monoclinic K2LuInO4 (P2/m) by r2SCAN (remark: doubtful) -> hole mass (harmonic mean over directions) 1.689 m_e